| Compound | Space group | Method | Effective mass of electrons along the crystallographic a axis [m_0] | Electron effective mass along the c axis [m_0] | Electron effective mass m$_{e}$* along the b direction [m_0] |
|---|---|---|---|---|---|
| potassium metaplumbate | Pnma | r²SCAN | 0.39 | 0.63 | 0.64 |